| compound | functional | remark | result |
|---|---|---|---|
| single Cu adatom on the Co(0001) surface alloy with 25 at.% Mg in the outermost layer | transition-state theory on r2SCAN+rVV10 with RPBE's prefactor | not checked against measurements; the added element's arrangement is assumed | surface-diffusion hop rate per path, lowest-barrier direction, 25 °C 43 s⁻¹; surface-diffusion hop rate per path, lowest-barrier direction, 100 °C 6400 s⁻¹; surface-diffusion hop rate per path, lowest-barrier direction, 250 °C 1.9e+06 s⁻¹; surface-diffusion hop rate per path, lowest-barrier direction, 400 °C 4.6e+07 s⁻¹ |
| single Mo adatom on Mo(110) with a 3:1 Mo:Sn mixed surface layer | transition-state theory on RPBE with r2SCAN+rVV10's prefactor | not checked against measurements; the added element's arrangement is assumed | surface-diffusion hop rate per path, lowest-barrier direction, 25 °C 1.3e-13 s⁻¹; surface-diffusion hop rate per path, lowest-barrier direction, 100 °C 1.7e-08 s⁻¹; surface-diffusion hop rate per path, lowest-barrier direction, 250 °C 0.012 s⁻¹; surface-diffusion hop rate per path, lowest-barrier direction, 400 °C 20 s⁻¹ |
| single Ru adatom on a 1-ML pseudomorphic Pt overlayer on W(110) | transition-state theory on RPBE with r2SCAN+rVV10's prefactor | not checked against measurements; the added element's arrangement is assumed | surface-diffusion hop rate per path, lowest-barrier direction, 25 °C 19000 s⁻¹; surface-diffusion hop rate per path, lowest-barrier direction, 100 °C 810000 s⁻¹; surface-diffusion hop rate per path, lowest-barrier direction, 250 °C 5.8e+07 s⁻¹; surface-diffusion hop rate per path, lowest-barrier direction, 400 °C 6.2e+08 s⁻¹ |
| single Cu adatom on Cu(111) with a 3:1 Cu:Sn mixed surface layer | transition-state theory on RPBE with r2SCAN+rVV10's prefactor | not checked against measurements; the added element's arrangement is assumed | surface-diffusion hop rate per path, lowest-barrier direction, 25 °C 5.6e+06 s⁻¹; surface-diffusion hop rate per path, lowest-barrier direction, 100 °C 7.8e+07 s⁻¹; surface-diffusion hop rate per path, lowest-barrier direction, 250 °C 1.6e+09 s⁻¹; surface-diffusion hop rate per path, lowest-barrier direction, 400 °C 8.4e+09 s⁻¹ |
| one adsorbed H atom on an Al(111) substrate | transition-state theory on r2SCAN+rVV10 | this method missed its lab check on barriers | surface-diffusion hop rate per path, lowest-barrier direction, 25 °C 4.9e+10 s⁻¹; surface-diffusion hop rate per path, lowest-barrier direction, 100 °C 1.7e+11 s⁻¹; surface-diffusion hop rate per path, lowest-barrier direction, 250 °C 7.1e+11 s⁻¹ |
| single Ru adatom on the Ta(110) surface alloy with 25 at.% Pd in the outermost layer | transition-state theory on r2SCAN+rVV10 | not checked against measurements; the added element's arrangement is assumed | surface-diffusion hop rate per path, lowest-barrier direction, 25 °C 4e-07 s⁻¹; surface-diffusion hop rate per path, lowest-barrier direction, 100 °C 0.0024 s⁻¹; surface-diffusion hop rate per path, lowest-barrier direction, 250 °C 47 s⁻¹; surface-diffusion hop rate per path, lowest-barrier direction, 400 °C 11000 s⁻¹ |
| single Rh adatom on Rh(111) with a 3:1 Rh:Ti mixed surface layer | transition-state theory on PBEsol | not checked against measurements; the added element's arrangement is assumed | surface-diffusion hop rate per path, lowest-barrier direction, 25 °C 11000 s⁻¹; surface-diffusion hop rate per path, lowest-barrier direction, 100 °C 480000 s⁻¹; surface-diffusion hop rate per path, lowest-barrier direction, 250 °C 3.7e+07 s⁻¹; surface-diffusion hop rate per path, lowest-barrier direction, 400 °C 4.1e+08 s⁻¹ |
| a single Cr adatom on bare TiN(100) | transition-state theory on rev-vdW-DF2 with r2SCAN+rVV10's prefactor | the same calculation in r2SCAN+rVV10 missed its lab check on barriers; the program warned about an electronic state | surface-diffusion hop rate per path, lowest-barrier direction, 25 °C 22000 s⁻¹; surface-diffusion hop rate per path, lowest-barrier direction, 100 °C 920000 s⁻¹; surface-diffusion hop rate per path, lowest-barrier direction, 250 °C 6.6e+07 s⁻¹; surface-diffusion hop rate per path, lowest-barrier direction, 400 °C 7.1e+08 s⁻¹ |
| single W adatom on a 1-ML pseudomorphic Mo overlayer on Ru(0001) | transition-state theory on RPBE with r2SCAN+rVV10's prefactor | not checked against measurements; the added element's arrangement is assumed | surface-diffusion hop rate per path, lowest-barrier direction, 25 °C 2.1e+07 s⁻¹; surface-diffusion hop rate per path, lowest-barrier direction, 100 °C 2.2e+08 s⁻¹; surface-diffusion hop rate per path, lowest-barrier direction, 250 °C 3e+09 s⁻¹; surface-diffusion hop rate per path, lowest-barrier direction, 400 °C 1.3e+10 s⁻¹ |
| one adsorbed Co atom on an Os(0001) substrate | transition-state theory on RPBE with r2SCAN+rVV10's prefactor | the same calculation in r2SCAN+rVV10 missed its lab check on barriers | surface-diffusion hop rate per path, lowest-barrier direction, 25 °C 2.5e+07 s⁻¹; surface-diffusion hop rate per path, lowest-barrier direction, 100 °C 2.7e+08 s⁻¹; surface-diffusion hop rate per path, lowest-barrier direction, 250 °C 3.9e+09 s⁻¹; surface-diffusion hop rate per path, lowest-barrier direction, 400 °C 1.7e+10 s⁻¹ |
| one adsorbed Cu atom on an Ni(111) substrate | transition-state theory on r2SCAN+rVV10 with RPBE's prefactor | this method missed its lab check on barriers; only a scale, as the barrier is under 3 kT | surface-diffusion hop rate per path, lowest-barrier direction, 100 °C 1.2e+11 s⁻¹; surface-diffusion hop rate per path, lowest-barrier direction, 250 °C 2.6e+11 s⁻¹; surface-diffusion hop rate per path, lowest-barrier direction, 400 °C 4e+11 s⁻¹ |
| one adsorbed cobalt atom on a dimerized Si(100)-(2×1) surface whose dimer atoms each carry a single chlorine atom | transition-state theory on rev-vdW-DF2 with r2SCAN+rVV10's prefactor | the same calculation in r2SCAN+rVV10 missed its lab check on barriers; it lies within the top layers, so is no ordinary adatom; functionals disagree on its spin | surface-diffusion hop rate per path, lowest-barrier direction, 25 °C 7.9e-12 s⁻¹; surface-diffusion hop rate per path, lowest-barrier direction, 100 °C 5.6e-07 s⁻¹; surface-diffusion hop rate per path, lowest-barrier direction, 250 °C 0.19 s⁻¹; surface-diffusion hop rate per path, lowest-barrier direction, 400 °C 220 s⁻¹ |
| single Ru adatom supported on a WSe₂ monolayer sheet | transition-state theory on HSE06//r2SCAN+rVV10 with r2SCAN+rVV10's prefactor | the same calculation in r2SCAN+rVV10 missed its lab check on barriers | surface-diffusion hop rate per path, lowest-barrier direction, 25 °C 5.3 s⁻¹; surface-diffusion hop rate per path, lowest-barrier direction, 100 °C 1700 s⁻¹; surface-diffusion hop rate per path, lowest-barrier direction, 250 °C 1.2e+06 s⁻¹; surface-diffusion hop rate per path, lowest-barrier direction, 400 °C 4.6e+07 s⁻¹ |
| individual iridium atom on otherwise adsorbate-free NiSi(010) (Pnma indexing, smallest lattice constant b) | transition-state theory on r2SCAN+rVV10 | this method missed its lab check on barriers; the adatom is metastable, as it's lower once it enters or rearranges the surface; probably depends on the cell's size; the thin slab distorts; the surface is metastable, as it has a lower form | surface-diffusion hop rate per path, lowest-barrier direction, 25 °C 4.2e-19 s⁻¹; surface-diffusion hop rate per path, lowest-barrier direction, 100 °C 7e-13 s⁻¹; surface-diffusion hop rate per path, lowest-barrier direction, 250 °C 8.7e-06 s⁻¹; surface-diffusion hop rate per path, lowest-barrier direction, 400 °C 0.074 s⁻¹ |
| one cobalt atom adsorbed on the bare (001) face of β-phase Mo₂N | transition-state theory on r2SCAN+rVV10 with rev-vdW-DF2's prefactor | this method missed its lab check on barriers; the slab's magnetism may be an artefact | surface-diffusion hop rate per path, lowest-barrier direction, 25 °C 0.019 s⁻¹; surface-diffusion hop rate per path, lowest-barrier direction, 100 °C 14 s⁻¹; surface-diffusion hop rate per path, lowest-barrier direction, 250 °C 25000 s⁻¹; surface-diffusion hop rate per path, lowest-barrier direction, 400 °C 1.6e+06 s⁻¹ |
| single Cu adatom on a 1-ML pseudomorphic Pt overlayer on Ir(111) | transition-state theory on RPBE with r2SCAN+rVV10's prefactor | not checked against measurements; the added element's arrangement is assumed; only a scale, as the barrier is under 3 kT | surface-diffusion hop rate per path, lowest-barrier direction, 400 °C 2.1e+11 s⁻¹ |